{"formula": "reaction Mo(acac)3(g) + 27/10 SiH4(g) → Mo(s) + 27/10 SiH3OC(CH3)(CHC(CH3)(O))(g) + 3/10 CO2(g) + 6/5 CH4(g)", "case": "acac: acetylacetonate", "xc": "ωB97M-V with measured sublimation enthalpies", "remark": "this method missed its lab check", "ΔH_298K for the reaction [eV]": -1.56}
{"formula": "the reaction C2H4* → 2 CH2* on Ir(111)", "xc": "rev-vdW-DF2", "remark": "this method missed its lab check", "forward activation barrier from the adsorbed reactant [eV]": 1.45, "TS energy vs. gas-phase reactant [eV]": 0.07}
{"formula": "SnO2 (P42/mnm) with Mo on 3.12% of the Sn sites (8.6×10²⁰ cm⁻³)", "case": "periodic array of neutral dopants, at the undoped r2SCAN lattice, no spin-orbit coupling", "xc": "LAK on r2SCAN geometries", "remark": "not checked against measurements", "calculated mean energy of the lowest majority-spin Mo d level in the gap (above the valence band edge) [eV]": 1.26, "calculated bottom of the lowest majority-spin Mo d level in the gap (above the valence band edge) [eV]": 1.25, "calculated top of the lowest majority-spin Mo d level in the gap (above the valence band edge) [eV]": 1.26, "filling of the lowest majority-spin Mo d level in the gap [%]": 100, "share on Mo of the lowest majority-spin Mo d level in the gap [%]": 76}
{"formula": "amorphous multicomponent oxide with In, Ga and Zn cations in a mole ratio of 1:3:6", "case": "Zn atom (bonded to 3 O; to 4 O without the defect; 1.78 Å from the defect) at an O vacancy (charge 0; the missing O was bonded to 1 In, 2 Ga and 1 Zn; nearest metals Ga at 1.6 Å, Ga at 1.7 Å, Zn at 1.8 Å, In at 2.8 Å and Ga at 3.2 Å)", "xc": "HSE06 on r2SCAN geometries", "remark": "such values missed their lab check; a learned potential made the glass", "zinc-67 quadrupolar coupling C_Q [MHz]": 23.2}
{"formula": "β-Si3N4", "sg": "P63/m", "case": "C on Si's site next to C on Si's site, charge +1, Cs symmetry, local vibrational mode: the 2nd highest of 5", "xc": "RPBE at r2SCAN's lattice", "vibrational frequency in the harmonic approximation [cm-1]": 1204}
{"formula": "gas-phase electron-impact dissociative ionization e + AlCl(OH) → AlCl⁺ + OH + 2e", "xc": "PBE0-D3(BJ)//ωB97X-D3(BJ)", "remark": "not checked against measurements", "minimum energy thermochemically required for the reaction at 0 K [eV]": 12.53}
{"formula": "gas-phase dissociative ionization e⁻ + SiMe3(iBu) → SiMe2(iBu)⁺ + CH3 + 2 e⁻", "xc": "ωB97M-V//ωB97X-D3(BJ)", "remark": "not checked against measurements", "minimum energy thermochemically required for the reaction at 0 K [eV]": 9.78}
{"formula": "2-cation-layer free-standing (001) slab of C2/m θ-Al2O3", "case": "clean slab, indexed to a 11.8 × 2.9 × 5.6 Å bulk cell", "xc": "r2SCAN+rVV10", "remark": "not checked against measurements; the film left that phase as it relaxed, and what it became depends on the search", "average surface M–O_2c bond length [Å]": 1.71, "average Bader charge of surface O_2c [e]": -1.62, "average surface M–O_3c bond length [Å]": 1.81, "average Bader charge of surface O_3c [e]": -1.68}
{"formula": "F⁻-induced Ge–H bond scission in the SiGe model cluster Ge(SiH3)3–H in water", "case": "microsolvated by 3 extra waters, 1 mol/L etchant, direct reaction without forming an adduct, not the most favorable path found", "xc": "r2SCAN-D4/SMD//B3LYP-D4", "remark": "this method missed its lab check; ωB97M-V's barriers for Ge and SiGe are far above those from measured etch rates", "maximum Gibbs energy rise from the reactants or any minimum to a later transition state at 25 °C [kJ mol⁻¹]": 182.2}
{"formula": "bare Ru(0001)", "case": "reaction Ru(tmm)(CO)3 → Ru(tmm)(CO)2* + CO* (Ru(tmm)(CO)3 = tricarbonyl(trimethylenemethane)ruthenium) at a full inhibitor layer of benzaldehyde (bound by benzaldehyde → C7H5O* + ½ H2; 2.5 per nm²), 1.57 nm² cell, gas at 10 Pa", "xc": "transition-state theory on rev-vdW-DF2//r2SCAN+rVV10", "remark": "not checked against measurements; from a constrained structure, not a true saddle; other bonds change too; the inhibitors move aside, over an unknown barrier; the top may be a constrained point on the way into the layer; with estimated vibrations", "log10(k/s⁻¹) from the adsorbed state at 250 °C": -11.9}
{"formula": "bare Al(111) following chlorine adsorption, 10.9 × 10¹⁴ cm⁻² Cl added", "case": "reaction 1/2 Cl2(g) → Cl(surface), 0.83 nm² supercell", "xc": "r2SCAN+rVV10", "remark": "this method missed its lab check; a rebuilt layer, which a real surface needn't reach", "average ΔE of reaction over the coverage range from zero to the present coverage [eV]": -2.34, "mean reaction energy between 7.3 nm⁻² and this coverage [eV]": -2.32}
{"formula": "the gas-phase dissociative electron attachment e⁻ + Zn(O2CH)2 → Zn(O2CH)⁻ (rearranged) + O2CH", "xc": "B2GP-PLYP-D3(BJ)//ωB97X-D3(BJ)", "remark": "not checked against measurements", "minimum energy thermochemically required for the reaction at 0 K [eV]": 2.67}
{"formula": "gas-phase reaction SeH(tBu) → SeH2 + Me2C=CH2", "xc": "r2SCAN-D4//PBE0-D3(BJ)", "remark": "not checked against measurements; the program warned about an electronic state", "one-step activation enthalpy at 298 K [kJ mol⁻¹]": 188.0}
{"formula": "rutile TiO2 with 2 Al_Ti and 1 V_O per 8-f.u. cell", "case": "lowest arrangement found, (100) film clamped to the lattice of RuO2, space group Cm, the ideal rutile cell's axes, single domain at 0 K and fixed strain", "xc": "LDA", "remark": "the same calculation in r2SCAN+rVV10 missed its lab check; functionals give different space groups; the cell is polar, so this may be a frozen ferroelectric's response; undoped rutile TiO2 comes out much too soft", "minimum eigenvalue of the total (electronic + ionic) dielectric tensor": 30.8, "intermediate principal static dielectric constant": 33.0, "ε_static (largest eigenvalue)": 76.2}
{"formula": "amorphous-phase InGaZnO4", "case": "O atom (bonded to 3 In and 1 Zn at 2.00 to 2.35 Å), quenched, defect-free, sample ID 2", "xc": "LAK on r2SCAN geometries", "remark": "such values missed their lab check; a learned potential made the glass", "¹⁷O quadrupolar coupling constant C_Q [MHz]": -1.65}
{"formula": "tetragonal (P42/nmc) Hf0.5Zr0.5O2 with Y on 6.25% of the cation sites, Ga on 6.25% of the cation sites and compensating vacancies on 3.12% of the O sites", "case": "stress-free, one quasi-random Hf14Zr14Y2Ga2O62 cell", "xc": "r2SCAN+rVV10", "remark": "this method missed its lab check; the tetragonal cell is distorted, and is tetragonal only on average; the cell is held, and may deform if free", "mean static relative permittivity at constant strain": 35.8, "ε_min^S (static, smallest principal value)": 21.4, "intermediate principal value of the clamped static dielectric tensor": 41.6, "largest principal static relative permittivity ε^S": 44.5}
{"formula": "α-quartz GeO2", "case": "oxygen divacancy (VO–VO), charge -1, spin 1/2, about C2 symmetry, nucleus: O with 2 Ge at 1.72 to 1.82 Å, 3.78 Å from the atom with the most spin, mean of 2 alike", "xc": "DD-PBE0 on HSE06 geometries", "¹⁷O A_iso [MHz]": -35.0, "¹⁷O anisotropic hfi parameter (A∥ − a)/2 [MHz]": -3.93, "¹⁷O quadrupole coupling constant [MHz]": -7.91, "N↑ − N↓ in the atom's Voronoi cell [electrons]": 0.024}
{"formula": "aqueous conversion of [RuO(O2)(OH)3]⁻ (trigonal bipyramidal, triplet, ligand bound by 1 O) to [RuO2(HO2)(OH)2]⁻ (trigonal bipyramidal, singlet, ligand bound by 1 O, protonated at O)", "case": "balanced by liquid water; ligand, in any protonation state: peroxide", "xc": "LC-ωPBE-D3(BJ)/SMD//B3LYP-D4 with no outer waters", "remark": "not checked against measurements; a ligand is largely a radical, so the oxidation state is only formal", "change in standard Gibbs free energy at 25 °C [kJ mol⁻¹]": 64.1}
{"formula": "cubic Si", "sg": "Fd-3m", "case": "Si-site Sn at the (111) ESF, in the q = 0 charge state", "xc": "PBEsol on rescaled r2SCAN geometries (VASP)", "remark": "not checked against measurements", "segregation energy at the site closest to the fault plane (negative = bound) [eV]": -0.009, "segregation energy at the lowest-energy site near the fault (negative = bound) [eV]": -0.048}
{"formula": "the gas-phase ligand exchange MoBr4 + BH3 → MoHBr3 + BH2Br", "xc": "collision-limit rate theory on r2SCAN-D4//ωB97X-D3(BJ)", "remark": "not checked against measurements; no saddle was found, and the real rate may be far lower", "common logarithm of an upper bound on the second-order rate coefficient in cm³ molecule⁻¹ s⁻¹ at 100 °C in the infinite-pressure limit": -12.3, "common logarithm of an upper bound on the second-order rate coefficient in cm³ molecule⁻¹ s⁻¹ at 200 °C in the infinite-pressure limit": -11.2, "common logarithm of an upper bound on the second-order rate coefficient in cm³ molecule⁻¹ s⁻¹ at 300 °C in the infinite-pressure limit": -10.5, "common logarithm of an upper bound on the second-order rate coefficient in cm³ molecule⁻¹ s⁻¹ at 400 °C in the infinite-pressure limit": -10.0}
{"formula": "step in which adsorbed ScI3 and adsorbed AlI2 react to give adsorbed AlI3 and adsorbed ScI2 on Al/Sc-terminated Al3Sc(111)", "xc": "harmonic transition-state theory on rev-vdW-DF2", "remark": "this method missed its lab check on barriers; the barrier may be too low, as DFT didn't follow the whole path", "log10 of the site-normalized backward rate constant in s⁻¹ at unit coverages, 300 °C": 13.1}
{"formula": "the reaction BH2F* → BHF* + H* on W(110)", "xc": "rev-vdW-DF2", "r(B···H) of the scissile bond in the transition structure [Å]": 1.58, "magnitude of the imaginary frequency at the transition state in the rigid-slab approximation [cm-1]": 240, "q_Bader(ads) at the TS [e]": -0.81, "zero-point energy contribution to the forward activation barrier [eV]": -0.09}
{"formula": "gaseous Ge(OH)", "case": "name: hydroxogermanium", "xc": "ωB97M-V//ωB97X-D3(BJ)", "proportion of Ge 4p character in the extra electron's orbital in the optimised anion structure [%]": 90, "proportion of O 2p character in the extra electron's orbital in the optimised anion structure [%]": 8, "r.m.s. radius of the attached electron's orbital in the geometry-optimised anion [Å]": 2.1}
{"formula": "oxygen vacancy (V_O) in amorphous indium gallium zinc oxide with In:Ga:Zn = 1:1:4", "case": "structure 2, 156 atoms per cell, EF = EC, μ = ½E(O2)", "xc": "DD-PBE0", "remark": "a learned potential made the glass; not checked against measurements; corrected for the glass's own relaxation", "formation energy E^f[X^q] of the lowest-energy site, q = +2 [eV]": 2.72}